Computed values

## half-Heusler TiNiGe (F-43m)
MACE-MPA-0 (machine-learned potential) results
formation energy: -0.63 eV per atom

## tetragonal AlSc4N5 (I4/mmm), under 7.5 GPa pressure
PBE results
relative volume variation: -3.410 %